When scheelite-type calcium molybdenum oxide (#88) is calculated with r²SCAN, averaged at 300 K, the mean hole mass is 3.10 mₑ. We ran r²SCAN+D4, averaged at 300 K on titanium nitride bromide (#166) and found that its mean hole mass is 1.17 mₑ.